First-principles data

[PBEsol+DMFT at 600 K with a fixed double counting] CoRu₃ (P-3m1), double counting: fixed, bands: pbesol, kelvin: 600: magnetic ions' share of the states at the poorer edge of the gap by DMFT, taken as 0 if there is no gap or a wide band sets it = 0.00 %
[PBEsol+DMFT at 600 K] TiVN2 (Pmmn): magnetic ions' share of the states at the poorer edge of the gap by DMFT, taken as 0 if there is no gap or a wide band sets it = 0.00 %